Computed values

LiGa4As3Te2 [I-4m2, no. 119] was studied in r2SCAN+rVV10, where its average volume per atom equals 25 Å3/atom. Within r2SCAN+rVV10, from the optical spectrum, GaHfNI [Cmcm, no. 63] is found to have a Drude plasma frequency of 4.78 eV. TiNb2O3 [P4/mmm, no. 123] was studied in DFT (r2SCAN), where its modulus of rigidity equals 149 GPa and its tensile modulus equals 372 GPa. Within hybrid DFT (HSE06), ZnBe15O16 [P-4m2] is found to have a calculated lowest direct bandgap of 5.54 eV. Zr5Pt2Pb [Cmcm, no. 63] was studied in DFT (r2SCAN), where its magnetization M equals 0.0 μ_B/atom. Within HSEsol, LaB3O6 (lanthanum metaborate) [R3, no. 146] is found to have a calculated lowest direct bandgap of 7.34 eV, a density of 5.23 g cm⁻³ and a decomposition energy ΔEd (compound minus competing phases) of 23 meV atom⁻¹. As measured, LaB3O6 (monoclinic, C2/c) has a density of 4.18 g/cm³ (single crystal). The (112) surface of Ho2Pt [Pnma] was studied in DFT (r2SCAN), where its E_vac − EF equals 3.4 eV. Within Boltzmann equation in r2SCAN+U, CuPt2GaO6 [C2/m, no. 12] (temperature: 300) is found to have a mean phonon thermal conductivity κph at room temperature calculated using r2SCAN with a Hubbard U correction of 38.3 W/m-K, a smallest principal value of the lattice thermal conductivity tensor at room temperature from the Boltzmann transport equation with r²SCAN+U of 17.26 W/m-K, a lattice thermal conductivity anisotropy κ_max/κ_min at room temperature (r2SCAN+U, BTE) of 3.02, a mean relative phonon linewidth at room temperature (BTE, r2SCAN+U) of 0.81 % and a κC/(κP + κC) at room temperature (r2SCAN+U phonon BTE) of 0.44 %. Mg7ZnO8 [Fm-3m] was studied in hybrid DFT (HSE06), where its magnetization M equals 0.0 μ_B/atom. Within r2SCAN+rVV10, IrZn2 [I4/mmm, no. 139] is found to have a density of 13.32 g cm⁻³, a decomposition energy ΔEd (compound minus competing phases) of 61 meV atom⁻¹, an E_coh of 3.88 eV per atom and a DOS at EF of 0.23 per eV per atom. Ca2AlGeO6(110) surface [Fm-3m, no. 225] was studied in r2SCAN+rVV10, where its E_vac − EF equals 7.0 eV. PbSi2O6 [P42/mnm] was studied in r2SCAN+rVV10, where its density equals 6.95 g cm⁻³, its decomposition energy ΔEd (compound minus competing phases) equals 243 meV atom⁻¹ and its E_coh equals 5.45 eV per atom. La2Nb12W3O37(001) surface [C2/m, no. 12] was studied in DFT-PBEsol, where its E_vac − EF equals 3.1 eV. Within PBEsol, with HSE06's band energies, GaGeAsS [P-6m2, no. 187] (carriers: holes) is found to have an acoustic scattering fraction of the p-type resistivity ρac/ρ (nearest 5%) of 10 % and a density of states effective mass m*d of holes from HSE06 bands of 0.55 mₑ. Within DFT (r2SCAN), anatase hafnium(IV) oxide(102) surface [I41/amd, no. 141] is found to have a surface energy σ of 1.4 J m-2. KSrBiTeO6 [P-1] (temperature: 300, bands: hse06, carriers: holes, doping: 19) was studied in phonons at Γ and the response to a field (r2SCAN), where its static dielectric constant εs (AMSET input) equals 25.3 and its effective POP energy equals 50 meV. Within r2SCAN+rVV10, BaZnGeO4 (barium zinc germanate) [P63, no. 173] is found to have a formation enthalpy of -2.3 eV per atom. Within r2SCAN's bands fitted to HSE06's (with spin-orbit coupling), AgCuInGaTe4 [I-4, no. 82] (temperature: 900, bands: hse06, carriers: holes, doping: 19) is found to have a band-gap energy of the bands employed, from HSE06 with spin-orbit coupling (SOC) of 0.90 eV. Tl3AsS3 [P213, no. 198] (temperature: 300) was studied in Boltzmann equation in r2SCAN+rVV10, where its r2SCAN BTE lattice thermal conductivity at room temperature, averaged over x, y and z equals 0.40 W/m-K, its r2SCAN BTE phonon thermal conductivity κph in the direction of poorest heat conduction at room temperature equals 0.40 W/m-K, its κL,max/κL,min at room temperature (r2SCAN, BTE) equals 1.00, its average frequency-normalised phonon broadening at room temperature from r2SCAN including dispersion interactions equals 6.1 % and its proportion of κ_lat due to interband phonon tunnelling at room temperature (r2SCAN with vdW interactions) equals 43 %. Si3C4 [Pbam, no. 55] was studied in r2SCAN+rVV10, from the optical spectrum, where its Drude plasma frequency equals 2.07 eV. A (10-1) slab of Ac2O3 (actinium sesquioxide) [C2/m, no. 12] was studied in DFT (r2SCAN), where its surface energy σ equals 0.8 J m-2. CaLa3C6 [R3c, no. 161] was studied in DFT (r2SCAN), where its density equals 5.15 g cm⁻³, its decomposition energy ΔEd (compound minus competing phases) equals 64 meV atom⁻¹, its E_coh equals 6.20 eV per atom and its DOS at EF equals 0.55 per eV per atom. Within DFT (r2SCAN), LaHfN2 [R-3m, no. 166] is found to have a smallest eigenvalue of the plasma frequency tensor of 4.58 eV, an intermediate-to-maximum principal plasma frequency ratio of 1, a flat-surface absorptance averaged over the solar spectrum of 47 %, a visible light transmittance of a film 10 nm thick of 78 %, a LSPR quality factor −ε′/ε″ (λ = 633 nm) of 0.77 and an optical reflectivity at a wavelength of 633 nm of 42 %. Within DFT (r2SCAN), Zr3Ti2AlSi2N [Cmcm, no. 63] is found to have a density of 5.37 g cm⁻³, an E_coh of 5.97 eV per atom and a DOS at EF of 0.488 per eV per atom.